Calculated properties

Task: estimate the DFT-r2SCAN result for intermetallic V7Al (#65).
Answer: reflectivity (450 nm) 53 %, reflectivity (550 nm) 53 %, reflectivity (633 nm) 57 % and reflectivity (650 nm) 58 %

Q: What does DFT-r2SCAN give for Am6WO12 (americium tungsten oxide) (#148)?
A: The magnetic moment per atom is 1.89 μB per atom.